tetragonal La₂TiAu₃Ge₄ in P-4m2, tetragonal was studied in r2SCAN meta-GGA, where its electronic DOS at the Fermi energy equals 0.42 per eV per atom.
cubic CrRhGa₂ in Fm-3m, cubic was studied in r2SCAN meta-GGA, where its avg. Bader vol. (Cr) equals 11.4 Å³, its avg. Bader vol. (Rh) equals 18.1 Å³ and its avg. Bader vol. (Ga) equals 13.1 Å³.
Within r2SCAN+U+rVV10, triclinic BaCuCo₂Cl₈ in P-1, triclinic is found to have a per-atom electron population of the occupied Cl(3p) states of 5.6 and a normalized first moment of the occupied Cl 3p projected density of states about the VBM of -2.53 eV.
orthorhombic Y₂CuGe₄ in Amm2, orthorhombic was studied in r2SCAN meta-GGA, where its electronic DOS at the Fermi energy equals 0.27 per eV per atom.
Within r2SCAN+rVV10, monoclinic LiMnP₂S₆ in C2/c, monoclinic is found to have a NN P–S separation of 1.99 Å, a NN Mn–S separation of 2.39 Å and a NN Li–S separation of 2.61 Å.
rhombohedral HgCdCl₂ in R-3m, rhombohedral was studied in r2SCAN+rVV10, where its energy above the hull (EAH) equals 108 meV/atom, its cohesive energy of the solid equals 2.14 eV/atom, its ρ equals 5.16 g/cm^3 and its ΔH_f (incl. SOC) equals -0.940 eV/atom.
Within r2SCAN meta-GGA, rhombohedral VW₂Mo₂ in R-3m, rhombohedral is found to have an orbital-resolved DOS at E_F for V 3d (eV⁻¹ per V atom) of 0.59, an orbital-resolved DOS at E_F for W 5d (eV⁻¹ per W atom) of 0.29 and an orbital-resolved DOS at E_F for Mo 4d (eV⁻¹ per Mo atom) of 0.31.
Within r2SCAN+SOC, orthorhombic Li₂(N₂H₄)(BH₄)₂ in P2₁2₁2₁, orthorhombic is found to have a valence-band spin splitting of 0.00 meV and a spin-splitting energy ΔE (CB) of 0.00 meV.
tetragonal TaNb₁₄Au in P4/mmm, tetragonal was studied in r2SCAN meta-GGA, where its worst-axis ρ_0λ equals 7.59 ×10⁻¹⁶ Ω m².
Within r2SCAN+rVV10, AgIn2SbTe2 in I-4m2 is found to have an in-plane (ab) electron effective mass of 0.032 m0 and an effective electron mass in the c direction of 0.044 m0.
orthorhombic Sc₂InB₂ in Cmmm, orthorhombic was studied in r2SCAN meta-GGA, where its λ at the reflectance dip equals 520 nm and its reflectance at the dip equals 40 %.
Within r2SCAN+rVV10 shifted to the HSE06 gap, rhombohedral Sr₆N₂Te₃ in R-3c, rhombohedral is found to have an ordinary refractive index at 589 nm of 2.62 and a refractive index n in the crystallographic c direction at λ = 589 nm of 2.55.
Within r2SCAN meta-GGA, orthorhombic Sr₂AgF₈ in Immm, orthorhombic is found to have an avg. Bader vol. (Ag) of 13.5 Å³, an avg. Bader vol. (Sr) of 15.6 Å³ and an avg. Bader vol. (F) of 12.5 Å³.
triclinic Mn₃Fe₂Sb(PO₄)₆ in P1, triclinic was studied in r2SCAN+U, where its C11 equals 232 GPa, its C12 equals 102 GPa, its C13 equals 101 GPa, its C22 equals 222 GPa, its C23 equals 108 GPa and its C33 equals 130 GPa.
Within r2SCAN+rVV10, triclinic C₁₄H₁₂N₄O₃ in P-1, triclinic is found to have an electron effective mass m* of 8.70 m0.
orthorhombic Ca₇IrN₆ in Ibam, orthorhombic was studied in r2SCAN meta-GGA, where its E(VB) − E(VB−1) in the spin channel of the valence-band maximum equals 0.00 eV.